(101) surface of α-cristobalite SiO₂ with a single-silanol density of 4.9 nm⁻², surface O atom (bonded to 2 Si, and to Hf of the adsorbate; 1.3 Å below the adsorbate-free surface's top heavy atom) beside intact adsorbed HfCl4, surface coverage 0.61 nm⁻² by r²SCAN ΔSCF on r²SCAN+rVV10 geometries (remark: its lab check passed, but had no case like this) => core-level O 1s binding energy (from the vacuum level of the adsorbate-free surface, calibrated to one measured line) 538.97 eV, core-level O 1s binding-energy shift (relative to the substrate's own line) 1.00 eV, initial-state part of the O 1s shift (relative to the substrate's own line) 1.27 eV, final-state (screening) part of the O 1s shift (relative to the substrate's own line) -0.27 eV
hydroxylated monoclinic HfO2(-111), with 2.3 terminal OH and 2.3 bridging OH per nm², surface O atom (bonded to 3 Hf, and to Sn of the adsorbate; 1.1 Å below the adsorbate-free surface's top heavy atom) beside reacted Sn(NMe2)4 (turned into C8H25N4Sn (with H from the slab, on Hf and O)), coverage 0.76 per nm² by r²SCAN ΔSCF on r²SCAN+rVV10 geometries (remark: its lab check passed, but had no case like this; other products may be lower) => core-level O 1s binding energy (from the vacuum level of the adsorbate-free surface, calibrated to one measured line) 535.27 eV, core-level O 1s binding-energy shift (relative to the substrate's own line) 0.07 eV, initial-state part of the O 1s shift (relative to the substrate's own line) 0.17 eV, final-state (screening) part of the O 1s shift (relative to the substrate's own line) -0.10 eV
hydroxylated α-Al₂O₃(0001) slab carrying 15.3 bridging OH groups per square nanometer of surface, surface O atom (bonded to H and 2 Al, and to Ga of the adsorbate; donating 2 H bonds to O; 0.1 Å above the adsorbate-free surface's top heavy atom) beside intact adsorbed GaMe3, surface coverage 0.73 nm⁻² by PBEsol ΔSCF on r²SCAN+rVV10 geometries (remark: its lab check passed, but had no case like this) => core-level O 1s binding energy (from the vacuum level of the adsorbate-free surface, calibrated to one measured line) 536.02 eV, core-level O 1s binding-energy shift (relative to the substrate's own line) 1.68 eV